Simulation summary

AlGe5 (Cmcm) (no spin) was studied in r²SCAN, where its ρ equals 4.91 g cm⁻³, its cohesive energy equals 3.82 eV atom⁻¹ and its total DOS at the Fermi energy equals 0.076 per eV per atom.
Within r²SCAN, YMn2Fe2Al8 intermetallic (Fmmm) is found to have a ρ of 4.46 g cm⁻³, a decomposition energy ΔEd (compound minus competing phases) of 2 meV/atom, a cohesive energy of 4.11 eV atom⁻¹ and a total DOS at the Fermi energy of 0.29 per eV per atom.
O2Si (I4/mcm) was studied in r²SCAN, where its ρ equals 2.58 g cm⁻³, its decomposition energy ΔEd (compound minus competing phases) equals 445 meV/atom and its cohesive energy equals 6.03 eV atom⁻¹. Experiment gives O2Si (hexagonal quartz-like) a density of 2.65 g/cm³. Experiment gives O2Si (phase not stated) a cohesive energy of 1861.3 kJ/mol (atomization enthalpy from thermochemical formation enthalpies).
Within r²SCAN, LuOsPd intermetallic (P1) is found to have a ρ of 14.68 g cm⁻³, a decomposition energy ΔEd (compound minus competing phases) of 101 meV/atom, a cohesive energy of 6.10 eV atom⁻¹ and a total DOS at the Fermi energy of 0.65 per eV per atom.
Within r²SCAN, Ru3Ge2 (ruthenium germanide) (Pnma) is found to have a ρ of 10.65 g cm⁻³, a decomposition energy ΔEd (compound minus competing phases) of 87 meV/atom, a cohesive energy of 5.46 eV atom⁻¹ and a total DOS at the Fermi energy of 0.57 per eV per atom.
Sn2Sb3 (R-3m) was studied in r2SCAN+rVV10, where its ρ equals 6.99 g cm⁻³, its cohesive energy equals 3.04 eV atom⁻¹ and its total DOS at the Fermi energy equals 0.479 per eV per atom.
Within r²SCAN, Rh2Si3Bi (P21/m) is found to have a ρ of 7.62 g cm⁻³, a decomposition energy ΔEd (compound minus competing phases) of 78 meV/atom, a cohesive energy of 5.02 eV atom⁻¹ and a total DOS at the Fermi energy of 0.22 per eV per atom.
Within r²SCAN, ZnScO (zinc scandium oxide) (P3) is found to have a ρ of 4.99 g cm⁻³, a decomposition energy ΔEd (compound minus competing phases) of 100 meV/atom, a cohesive energy of 4.98 eV atom⁻¹ and a total DOS at the Fermi energy of 0.25 per eV per atom.
Within r2SCAN+U+rVV10, Ni2SnO5 (nickel tin oxide) (P2/c) is found to have a ρ of 6.33 g cm⁻³.
BiS5Sb2 (R-3m) was studied in r2SCAN+rVV10, where its ρ equals 4.77 g cm⁻³, its decomposition energy ΔEd (compound minus competing phases) equals 177 meV/atom, its cohesive energy equals 3.10 eV atom⁻¹ and its total DOS at the Fermi energy equals 0.36 per eV per atom.
IrSiTe (P21/c) (spin-unpolarized) was studied in r2SCAN+rVV10, where its ρ equals 10.00 g cm⁻³ and its cohesive energy equals 5.52 eV atom⁻¹.
Within r2SCAN+rVV10, S6Si2Zr (P21/c) is found to have a ρ of 2.73 g cm⁻³, a decomposition energy ΔEd (compound minus competing phases) of 11 meV/atom and a cohesive energy of 4.88 eV atom⁻¹.
Within r2SCAN+rVV10, YPtTiTe5 (yttrium platinum titanium telluride) (P-1) is found to have a ρ of 6.85 g cm⁻³, a decomposition energy ΔEd (compound minus competing phases) of 114 meV/atom, a cohesive energy of 4.35 eV atom⁻¹ and a total DOS at the Fermi energy of 0.09 per eV per atom.
SrLaPt intermetallic (Pmmn) was studied in r2SCAN+rVV10, where its ρ equals 6.38 g cm⁻³, its decomposition energy ΔEd (compound minus competing phases) equals 36 meV/atom, its cohesive energy equals 4.89 eV atom⁻¹ and its total DOS at the Fermi energy equals 0.75 per eV per atom.
CrMo4O15 (chromium molybdenum oxide) (P1) was studied in r2SCAN+rVV10, where its ρ equals 4.31 g cm⁻³ and its cohesive energy equals 5.50 eV atom⁻¹.
C14H6N6Se (P1) was studied in r2SCAN+D4, where its ρ equals 2.03 g cm⁻³ and its decomposition energy ΔEd (compound minus competing phases) equals 282 meV/atom.
Th3P4-type Hf3N4 was studied in r²SCAN, where its ρ equals 13.02 g cm⁻³, its decomposition energy ΔEd (compound minus competing phases) equals 87 meV/atom and its cohesive energy equals 7.25 eV atom⁻¹. Experimentally, it has a density of 13.06 g/cm³ (cubic (c-Hf3N4)).
Within r²SCAN, K2LiIrH6 (potassium lithium iridium hydride) (P-3m1) is found to have a ρ of 3.37 g cm⁻³, a decomposition energy ΔEd (compound minus competing phases) of -42 meV/atom and a cohesive energy of 2.97 eV atom⁻¹.
V3O4 (vanadium oxide) (I4/mmm) was studied in r²SCAN, where its ρ equals 5.28 g cm⁻³, its decomposition energy ΔEd (compound minus competing phases) equals 78 meV/atom, its cohesive energy equals 6.10 eV atom⁻¹ and its total DOS at the Fermi energy equals 0.57 per eV per atom.
Within r²SCAN, CuLa2N4Si (P4mm) is found to have a ρ of 6.81 g cm⁻³, a decomposition energy ΔEd (compound minus competing phases) of 325 meV/atom, a cohesive energy of 5.38 eV atom⁻¹ and a total DOS at the Fermi energy of 0.20 per eV per atom.
Within r2SCAN+rVV10, Mn2VS4 (manganese vanadium sulfide) (Pnma) is found to have a ρ of 3.56 g cm⁻³, a decomposition energy ΔEd (compound minus competing phases) of 93 meV/atom, a cohesive energy of 4.45 eV atom⁻¹ and a total DOS at the Fermi energy of 0.28 per eV per atom.
Within r2SCAN+rVV10, CdF2Na2O (I4/mmm) is found to have a ρ of 4.77 g cm⁻³, a decomposition energy ΔEd (compound minus competing phases) of 58 meV/atom and a cohesive energy of 3.74 eV atom⁻¹.
AgCuF3 (silver copper fluoride) (P-1) was studied in r2SCAN+U, where its ρ equals 6.10 g cm⁻³ and its decomposition energy ΔEd (compound minus competing phases) equals 0 meV/atom.
Ni3P4 (nickel phosphide) (Pmn21) (spin-unpolarized) was studied in r2SCAN+rVV10, where its ρ equals 5.51 g cm⁻³, its cohesive energy equals 4.53 eV atom⁻¹ and its total DOS at the Fermi energy equals 0.446 per eV per atom.
Within r2SCAN+D4, As2Ge2Te5 (P-3m1) is found to have a ρ of 6.28 g cm⁻³ and a decomposition energy ΔEd (compound minus competing phases) of 39 meV/atom. Experimentally, it has a density of 6.3 g/cm³ (trigonal, X-ray density).
Within r²SCAN, HfSi3 (hafnium silicide) (Pmma) is found to have a ρ of 6.36 g cm⁻³, a decomposition energy ΔEd (compound minus competing phases) of 41 meV/atom, a cohesive energy of 5.48 eV atom⁻¹ and a total DOS at the Fermi energy of 0.18 per eV per atom.
Within r²SCAN, NdMo2O7 (neodymium molybdenum oxide) (Cmcm) is found to have a ρ of 5.83 g cm⁻³, a decomposition energy ΔEd (compound minus competing phases) of 86 meV/atom and a total DOS at the Fermi energy of 0.13 per eV per atom.
P4S14Zr3 (C2/m) was studied in r2SCAN+rVV10, where its ρ equals 2.79 g cm⁻³, its decomposition energy ΔEd (compound minus competing phases) equals 114 meV/atom and its cohesive energy equals 4.41 eV atom⁻¹.
BaLaO2 (barium lanthanum oxide) (C2/m) was studied in r²SCAN, where its ρ equals 5.85 g cm⁻³, its decomposition energy ΔEd (compound minus competing phases) equals 102 meV/atom, its cohesive energy equals 5.81 eV atom⁻¹ and its total DOS at the Fermi energy equals 0.18 per eV per atom.
Within r²SCAN, AgTiNbO5 (C2/m) is found to have a ρ of 5.02 g cm⁻³, a decomposition energy ΔEd (compound minus competing phases) of 34 meV/atom and a cohesive energy of 6.05 eV atom⁻¹.
Within r²SCAN, Ba2CaY2C3 (barium calcium yttrium carbide) (C2/m) is found to have a ρ of 4.61 g cm⁻³, a decomposition energy ΔEd (compound minus competing phases) of 512 meV/atom, a cohesive energy of 4.44 eV atom⁻¹ and a total DOS at the Fermi energy of 0.57 per eV per atom.
Within r²SCAN, MoMn4C2 (molybdenum manganese carbide) (Cmcm) is found to have a ρ of 6.64 g cm⁻³, a decomposition energy ΔEd (compound minus competing phases) of 110 meV/atom, a cohesive energy of 4.81 eV atom⁻¹ and a total DOS at the Fermi energy of 0.59 per eV per atom.